Computed values

CaHSeI (space group Ima2)
functional: r²SCAN
fraction of the positive thermal expansion cancelled by negative-Grüneisen phonons at 300 K (r2SCAN): 0.0 %

Li<sub>2</sub>BiSe<sub>2</sub>Br (space group P-3m1)
functional: r²SCAN
fraction of the positive thermal expansion cancelled by negative-Grüneisen phonons at 300 K (r2SCAN): 0.0 %